{"compound": "MgNi3O7", "space_group": "R-3", "method": "r²SCAN+U", "density [g cm⁻³]": 4.61, "signed distance to the hull of all other phases (positive above) [meV atom⁻¹]": 127}
{"compound": "O4 Se1 Ti1", "space_group": "Pna21", "method": "r²SCAN+rVV10", "density [g cm⁻³]": 4.32, "signed distance to the hull of all other phases (positive above) [meV atom⁻¹]": 255, "crystal binding energy relative to isolated atoms [eV/atom]": 5.02}